crystal & symmetry & case & method & result \\
\hline
Cu2ZnSiTe4 & Pmm2 & temperature: 600 & a constant relaxation time in r2SCAN & Seebeck coefficient without doping at 600 K -2 μV/K \\
CsPbSb & Imm2, No. 44 & temperature: 600 & a constant relaxation time in r2SCAN with spin-orbit coupling & Seebeck coefficient without doping at 600 K 202 μV/K \\
Pm2GeBr2 & R-3m & - & a constant relaxation time in r2SCAN with spin-orbit coupling & Seebeck coefficient without doping at 600 K -221 μV/K; Seebeck coefficient with 10²⁰ electrons per cm³ at 600 K from the bands alone -231 μV/K; Seebeck coefficient with 10²⁰ holes per cm³ at 600 K from the bands alone 219 μV/K \\
SmH3 & I4/mmm & temperature: 600 & a constant relaxation time in r2SCAN with spin-orbit coupling & Seebeck coefficient without doping at 600 K -130 μV/K \\
TiSe3 & Pmmn & temperature: 600 & a constant relaxation time in r2SCAN with spin-orbit coupling & Seebeck coefficient without doping at 600 K -77 μV/K \\
InGeTe & P$\bar{3}$m1, No. 164 & temperature: 600 & a constant relaxation time in r2SCAN with spin-orbit coupling & Seebeck coefficient without doping at 600 K -49 μV/K \\
Li$_{2}$ZrP$_{2}$ & P$\bar{3}$m1, No. 164 & temperature: 600 & a constant relaxation time in r2SCAN with spin-orbit coupling & Seebeck coefficient without doping at 600 K 1 μV/K \\
As2Se3 & R-3m & temperature: 600 & a constant relaxation time in r2SCAN with spin-orbit coupling & Seebeck coefficient without doping at 600 K -35 μV/K \\